First-principles data

Q: What does vdW-DF3-opt1 give for Tl2TeCl4I2 in I4/m, #87?
A: The lowest optical phonon at the zone centre (negative if imaginary) is 24.69 cm⁻¹.

Task: estimate the DFT (PBEsol) result for LaTlTe2 in R-3m.
Answer: lowest optical phonon at the zone centre (negative if imaginary) 46.00 cm⁻¹, mean electronic relative permittivity 9.929 and long-wavelength refractive index (mean over directions) 3.151